Calculated properties

* clean tungsten (110) surface, MoO2Br2 adsorbed on a full inhibitor layer of (dimethylamino)trimethylsilane (bound by SiMe3(NMe2) → SiC5H14N* + ½ H2; 2.0 per nm²), surface cell area 1.48 nm²: transition-state theory on r2SCAN+rVV10 (remark: not checked against measurements; with estimated vibrations) Arrhenius activation energy of molecular desorption at 400 °C 4.60 eV, log10(A_des / s⁻¹) for molecular desorption at 400 °C 19.1, decadic logarithm of the molecular desorption rate constant in s⁻¹ at 250 °C -25.2, decadic logarithm of the molecular desorption rate constant in s⁻¹ at 400 °C -15.3, decadic logarithm of the molecular desorption rate constant in s⁻¹ at 550 °C -9.1
* clean ruthenium (0001) surface, reaction [C6H8]H* + RuO4 → [C6H8]ORuO2(OH)* at a full inhibitor layer of 1-hexyne (bound by BuCCH → C6H9* + ½ H2; 6.3 per nm²), surface cell area 1.57 nm²: optB88-vdW//r2SCAN+rVV10 (remark: not checked against measurements; an unconfirmed saddle; its electronic state is in doubt; the adsorbed precursor is ionized, so this holds only at about one per cell) barrier height measured from the adsorbed state 1.28 eV
* bare TiN(100), reaction C2H5O* → C2H4O + H* at a full inhibitor layer of ethanol (bound by EtOH → C2H5O* + ½ H2; 6.7 per nm²), 1.78 nm² cell: r2SCAN+rVV10 (remark: this method missed its lab check on layers' densities and losses; a structure isn't fully relaxed; an approximate top, which may be no true saddle; the reference surface relaxed to a lower form; the saddle may be that of another motion) E_a 2.98 eV
* Ru(0001) surface covered by disordered RuO2 with 3.8 OH/nm² (Ru native-oxide model), reaction AlMe2(OiPr) → C5H12AlO* + H* (by C-H scission; AlMe2(OiPr) = isopropoxodimethylaluminium), cell footprint 1.57 nm², gas pressure set to 10 Pa: transition-state theory on rev-vdW-DF2//r2SCAN+rVV10 (remark: this method missed its lab check on sticking probabilities; a lower, reacted state exists; its electronic state is in doubt; one patch of a glass that a learned potential made; other bonds change too; the adsorbed molecule has a nearly broken bond; the reference surface relaxed to a lower form; with estimated vibrations) log10 of the rate constant from the adsorbed state in s⁻¹ at 250 °C -6.4